According to DFT (r2SCAN), the Σ5 (310)[001] symmetric tilt GB in CsCl-type RuAl with Sn on Ru sites (solute concentration per unit boundary area: 1.18 nm⁻²) (remark: not checked against measurements) has a segregation energy from the same sort of site in bulk RuAl (negative if bound) (most stable site) of -0.97 eV.
According to RPBE//rev-vdW-DF2, the reaction Mo(NH)F* → MoF* + NH* on Mo/N-terminated β-Mo2N(001) (remark: this method puts whole depositions too far uphill) has a reaction energy (each species adsorbed separately) of 0.44 eV.
At the optB88-vdW//rev-vdW-DF2 level, the elementary step CH₃OH* → CH₂OH* + H* on Cl-covered Rh(111) with 6.0 preadsorbed Cl atoms per nm² (lateral cell area: 1.01 nm²) (remark: not checked against measurements) shows a reaction energy (each species adsorbed separately) of 0.27 eV.
At the HSE06 (partly with r2SCAN force constants) + T-matrix and Boltzmann transport level, Mo substituting for Al in wurtzite AlN (P6₃mc, hexagonal) (defect density 1e20 cm-3, +1 charge state, 2 unpaired spins, electron-phonon scattering not included) (remark: the same calculation in r2SCAN missed its lab check on dopants that give free carriers; leaves out scattering by the defect's spin or reorientation) shows a mean phonon-defect scattering rate from the mass change alone (2 THz) of 0.98 ns⁻¹, a mean phonon-defect scattering rate from the mass change alone (3 THz) of 7.6 ns⁻¹, a mean phonon-defect scattering rate from the mass change alone (4 THz) of 51 ns⁻¹, a mean phonon-defect scattering rate from the mass change alone (6 THz) of 190 ns⁻¹, a mean phonon-defect scattering rate from the mass change alone (8 THz) of 60 ns⁻¹ and a mean phonon-defect scattering rate from the mass change alone (12 THz) of 64 ns⁻¹.
According to HSE06 on r2SCAN+rVV10 geometries, yttrium-doped wurtzite Al₀.₆₇Sc₀.₃₃N (4.17% of cation sites) (zero stress, one Al₃₀Sc₁₆Y₂N₄₈ special quasirandom structure (SQS)) (remark: this method missed its lab check) has a computed band gap (counting any defect levels) of 4.49 eV.
According to BEEF-vdW on rev-vdW-DF2 geometries, an ordered monolayer of the thiol C8H18S (R-SH → RS* + ½ H2, R = octyl) on bare Au(111) substrate (areal density 5.49 nm⁻², 2-molecule supercell) (remark: not checked against measurements; without the metal adatoms that real thiolates bind; without the herringbone reconstruction) has a reaction energy per molecule (from the uncoated surface and the gas, negative if favourable) of -0.28 eV.
According to rev-vdW-DF2, IrF adsorbed on Ir(111) already carrying 3.9 CO adsorbates per square nanometre (lateral cell area: 1.03 nm²) has a net Bader charge on the adsorbate of -0.13 e, a work function change on adsorption of 0.24 eV and a highest harmonic wavenumber of the adsorbate of 621 cm-1.
According to r2SCAN+rVV10, GaN, layered hexagonal, buckling suppressed by constraint, cation-site dopants Mg (16.7%) and Zr (16.7%) (zero stress, one Ga₃₂Mg₈Zr₈N₄₈ special quasirandom structure (SQS)) (remark: not checked against measurements) has a lattice constant a of 3.431 Å and a lattice constant c of 4.600 Å.